Computed values

| formula | space group | system | method | remark | result |
|---|---|---|---|---|---|
| gaseous NiI⁻ | - | triplet, anion of: nickel monoiodide | ωB97X-D3(BJ) | a ground state's spin is unsure | Ni–I distance 2.527 Å |
| Pb2ZrTiO6 | R3m | Mo(Zr) | DFT (r2SCAN) | - | distance between Mo and its nearest neighbor O in the +2 charge state 1.80 Å; off-center displacement of Mo (charge state +2) 0.02 Å; distance between Mo and its nearest neighbor O in the +1 charge state 1.77 Å; off-center displacement of Mo (charge state +1) 0.04 Å; distance between Mo and its nearest neighbor O in the 0 charge state 1.91 Å; off-center displacement of Mo (charge state 0) 0.08 Å |
| fluorinated wurtzite ZnO (10-10) surface with an F coverage of 11.9 nm⁻² | - | reaction Zn* + 2 F* + 2 Al(CH3)3(g) → Zn vacancy + Zn(CH3)2(g) + 2 AlF(CH3)2(g) at a top Zn atom (originally bonded to 4 F and 1 O), A = 1.34 nm² per surface cell | RPBE//r2SCAN+rVV10 | r2SCAN+rVV10 missed its lab check on which materials etch; the surface is metastable, as it has a lower form | ΔE_overall per atom removed -1.02 eV |
| SiCl3F* → SiCl2F* + Cl* on the Si-terminated NbSi2(10-12) surface | - | - | harmonic transition-state theory on rev-vdW-DF2 | this method missed its lab check on barriers | decadic logarithm of the forward rate coefficient in s⁻¹ at 200 °C 6.8; decadic logarithm of the forward rate coefficient in s⁻¹ at 300 °C 7.8; decadic logarithm of the forward rate coefficient in s⁻¹ at 400 °C 8.4; common logarithm of the rate constant of the back reaction in s⁻¹ per site, at 300 °C and unit coverages -1.6; base-10 logarithm of the reactive sticking coefficient at 300 °C -5.3 |
| [Ti(C3H3O4)2(OH)2(H2O)] species in an aqueous medium | - | octahedral, singlet, ligand bound by 3 carboxyl O, protonated at carboxyl O ×2; ligand, in any protonation state: malonate | B3LYP-D4/C-PCM with 12 explicit outer waters | - | Ti–O(ligand carboxyl) bond distance (mean) 2.043 Å; average Ti–OH bond length 1.797 Å; ⟨r(Ti–OH2)⟩ 2.179 Å; H-bond count with outer waters (solute as donor) 5; number of hydrogen bonds accepted from outer-sphere water molecules 7 |
| polar orthorhombic (Pca21) ZrO2 with uncompensated vacancies on 3.12% of the O sites | - | (111) film at 0% biaxial strain, Zr32O62 cell | r2SCAN+rVV10 | not checked against measurements | mean static dielectric constant at fixed strain 25.0; film k value (static, out-of-plane, fixed strain) 25.2; ε_∞ (mean) 5.51; low-frequency dielectric constant along [100], the long axis, at constant strain 21.8; strain-clamped static dielectric constant ε_bb 26.6; ε_cc(0) at fixed strain, c being the polar axis 26.5 |
| Si(110), with one H on each top Si atom | - | etch step (*Si)(*SiH)SiCl2 → the surface without it + SiCl2(g) (SiCl2 leaving; once the site has reacted with 1 HCl), 1.25 nm² cell | HSE06-D3(BJ)//r2SCAN+rVV10 | its k-points omit Γ, so the gap may be too wide | position of the slab's lowest empty electronic level after the step and loss of any gaseous product (vacuum level set to zero) -3.27 eV |
| the gas-phase reaction RuO4 + SiF(OH)(OSiH3)2 → RuO3(OSiF(OSiH3)2)(OH) | - | second reactant: a molecular model of a silanol beside a fluoride; surface modeled: silica | ωB97X-D3(BJ) | - | ΔS‡ (298 K, 1 bar, singlet path, vs. separated reactants) -176.6 J/(mol K); ZPE correction to the singlet barrier height measured from the isolated reactants -4.2 kJ mol⁻¹ |